First-principles data

We ran BEEF-vdW on Sc4InAl (space group P-6m2) (under +3% shear between [0001] and [1-100]) and found that its density of states within about 0.2 eV of the Fermi energy is 1.393 states/eV per atom, its energy relative to the unstrained structure is 2.768 meV/atom and its shearing stress is 1.325 GPa.

When Ir6SiGe (space group I-42m) is calculated with HSE06 hybrid DFT, the density of states within about 0.2 eV of the Fermi energy is 0.429 states/eV per atom.